DFT results

Ni₅PdC₂ in C2; r²SCAN; mean Ni–neighbor distance (2 nearest neighbors) 1.870 Å; mean Pd–neighbor distance (2 nearest neighbors) 2.072 Å